First-principles data

Q: What does DFT (r2SCAN) give for SrCa₂Lu₆O₁₂ (space group P6̄)?
A: The E_f is -3.62 eV per atom.

Q: What does DFT (r2SCAN) give for ScTa₄C₄ (space group C2/m)?
A: The atomic volume is 12.3 Å³ per atom.

Task: estimate the AMSET without the carriers' screening of phonons (r²SCAN's bands fitted to HSE06's, with spin-orbit coupling) result for ordered Mg₀.₈Zn₀.₂Se (space group R3m).
Answer: Fröhlich scattering fraction for electrons in the impurity-free crystal at 900 K 95 %, ratio of the maximum n-type power factor along the best axis to the worst-axis power factor at the same carrier concentration (AMSET, 900 K) 7.9, maximum n-type power factor along the best axis at 900 K (AMSET) 4.1 μW/(cm K²), n-type electrical conductivity from AMSET at a carrier density of 10¹⁹ cm⁻³ and T = 900 K 45 S/cm and AMSET carrier mobility at an n-type doping level of 10¹⁹ cm⁻³ and T = 900 K 28 cm²/Vs

Q: What does r²SCAN+rVV10 give for CaGeSe₂ (space group R3̄m)?
A: The atomic volume is 24.2 Å³ per atom.

Task: estimate the r²SCAN+rVV10 result for Rh2SnSb (space group Pmc21).
Answer: bulk modulus B0 152 GPa

Q: What does r²SCAN+rVV10 give for BiIn₄Te₃ (space group I4/mmm)?
A: The modulus of rigidity is 23 GPa and the Young modulus is 61 GPa.

Task: estimate the hybrid DFT (HSE06) result for double perovskite Sr₂AlTaO₆.
Answer: calculated smallest direct band-gap energy Eg,dir 5.23 eV and calculated band gap with SOC 5.13 eV

Q: What does r²SCANh give for SrLa2Bi2Mg3O12 (space group P1)?
A: The atomic volume is 12.9 Å³ per atom.